With PBE0-D3(BJ)//ωB97X-D3(BJ), we obtain for the gas-phase dissociative electron attachment e⁻ + WCl5(OMe2) → WCl5⁻ + Me2O (remark: not checked against measurements) an Eth (thermochemical, 0 K) of -2.54 eV.
With r2SCAN-D4//ωB97X-D3(BJ), we obtain for the gas-phase reaction e + (ZnCl2)2 → e + ZnCl2⁺ + ZnCl2⁻ (remark: not checked against measurements) an Eth (thermochemical, 0 K) of 11.00 eV.
Calculations on the gas-phase ion-pair formation e⁻ + WO2Et2 → WO2Et⁻ (rearranged) + C2H5⁺ + e⁻ with r2SCAN-D4//ωB97X-D3(BJ) (remark: not checked against measurements) yield an Eth (thermochemical, 0 K) of 8.42 eV.
Calculations on the gas-phase dissociative electron attachment e⁻ + MnI3 → MnI2⁻ + I with PBE0-D3(BJ)//ωB97X-D3(BJ) (remark: not checked against measurements) yield an Eth (thermochemical, 0 K) of -0.59 eV.
Calculations on the gas-phase DEA channel Al(allyl) + e⁻ → allyl⁻ + Al with CCSD(T)//ωB97X-D3(BJ) (remark: not checked against measurements) yield an Eth (thermochemical, 0 K) of 2.18 eV.
With PBE0-D3(BJ)//ωB97X-D3(BJ), we obtain for the gas-phase dissociative ionization e⁻ + B(vinyl) → B + C2H3⁺ + 2 e⁻ (remark: not checked against measurements) an Eth (thermochemical, 0 K) of 12.91 eV.
Calculations on the gas-phase dissociative ionization e⁻ + IrMeF → IrF⁺ + CH3 + 2 e⁻ with B2GP-PLYP-D3(BJ)//ωB97X-D3(BJ) (remark: not checked against measurements; a ground state's spin is unsure) yield an Eth (thermochemical, 0 K) of 12.29 eV.
With CCSD(T)//ωB97X-D3(BJ), we obtain for the gas-phase dissociative ionization e⁻ + Ga(O)Me → GaMe + O⁺ + 2 e⁻ (remark: not checked against measurements) an Eth (thermochemical, 0 K) of 17.95 eV.
With CCSD(T)//ωB97X-D3(BJ), we obtain for the gas-phase dissociative electron attachment e⁻ + AlF3 → AlF2 + F⁻ (remark: not checked against measurements) an Eth (thermochemical, 0 K) of 3.35 eV.
With B2GP-PLYP-D3(BJ)//ωB97X-D3(BJ), we obtain for the reaction GeH(CH=CH2)(g) + e⁻ → GeH⁻(g) + C2H3(g) (remark: not checked against measurements) an Eth (thermochemical, 0 K) of 2.12 eV.
With B2GP-PLYP-D3(BJ)//ωB97X-D3(BJ), we obtain for dissociative electron capture by gaseous C2H5 to give CH3CH + H⁻ (parent molecule: ethyl radical) (remark: not checked against measurements; a ground state's spin is unsure) an Eth (thermochemical, 0 K) of 4.03 eV.
Calculations on the gas-phase dissociative ionization e⁻ + RuF3Cl → RuF3 + Cl⁺ + 2 e⁻ with r2SCAN-D4//ωB97X-D3(BJ) (remark: not checked against measurements; a ground state's spin is unsure) yield an Eth (thermochemical, 0 K) of 15.95 eV.
Calculations on the gas-phase ion-pair formation e⁻ + MoCpF → MoF⁺ + Cp⁻ + e⁻ with CCSD(T)//ωB97X-D3(BJ) (remark: not checked against measurements; some of this molecule's thresholds have a large triples correction) yield an Eth (thermochemical, 0 K) of 10.37 eV.
Calculations on the gas-phase dissociative electron attachment e⁻ + i-C3F7 → CF3CCF3 + F⁻ (parent molecule: heptafluoroisopropyl radical) with B2GP-PLYP-D3(BJ)//ωB97X-D3(BJ) (remark: not checked against measurements) yield an Eth (thermochemical, 0 K) of 1.72 eV.
With CCSD(T)//ωB97X-D3(BJ), we obtain for the electron-attachment-induced fragmentation of vapor-phase BOI into BO⁻ and neutral I (remark: not checked against measurements) an Eth (thermochemical, 0 K) of 0.99 eV.
With PBE0-D3(BJ)//ωB97X-D3(BJ), we obtain for the gas-phase ion-pair formation e⁻ + CuCp(PF3) → CuCp⁺ + PF3⁻ + e⁻ (remark: not checked against measurements) an Eth (thermochemical, 0 K) of 9.59 eV.